| Formula | Space group | System | Method | Remark | Surface formation energy [J/m2] |
|---|---|---|---|---|---|
| Rb$_{2}$NaHgF$_{6}$ | I4/m, #87 | (100) slab, 12.3 Å film | r2SCAN+SOC | doubtful: it includes the strain energy of another functional's geometry | 0.4 |
| SrScAgSSe$_{2}$ | Cmcm, #63 | (110) slab, 3.8 Å film | r2SCAN+D3(BJ)-ATM | - | 0.8 |
| LaAgSeTe | R$\bar{3}$m, #166 | (11$\bar{2}$0) slab, 7.1 Å film | DFT-r2SCAN | - | 0.5 |
| KNaPdSe$_{2}$ | Cmc2$_{1}$, #36 | (110) slab, 10.7 Å film | HISS | doubtful: it includes the strain energy of another functional's geometry | 0.9 |
| TaIrO4 | C2/m | (100) surface, 11.9 Å film | PET-OMat-S+D3(BJ) (machine-learned potential) | - | 1.7 |
| Mg$_{4}$Sn$_{3}$ | Immm, #71 | (001) slab, 11.3 Å film | DFT-HSE06 | doubtful: it includes the strain energy of another functional's geometry | 0.7 |
| α-GaBr$_{2}$ | - | (001) slab, 10.0 Å film | SevenNet-0 (machine-learned potential) | - | 0.0 |
| Rh$_{2}$WO$_{6}$ | P4$_{2}$/mnm, #136 | (001) slab, 18.0 Å film | rev-vdW-DF2 | doubtful: it includes the strain energy of another functional's geometry | 1.7 |